HSE06 gives BaPdCdGa [R3m] (-1% uniaxial strain along [0001]) a lowest optical-branch frequency at the BZ center (negative for an imaginary mode) of 61.79 cm-1.

optB88-vdW predicts that monoclinic Bi$_2$OSeCl$_2$ [Cm] has a calculated band gap E$_g$ of 1.74 eV.